We ran r²SCAN on a Zn atom (bonded to 4 O at 1.91 to 2.11 Å) in amorphous InGaZnO4 of low density (5.53 g/cm³) (defect-free, quenched sample 3) (remark: such values missed their lab check; a learned potential made the glass; the sign means little, as η is near 1) and found that its ⁶⁷Zn quadrupole coupling C_Q (eQV_zz/h) is 22.0 MHz and its asymmetry parameter η of the electric field gradient tensor is 0.92.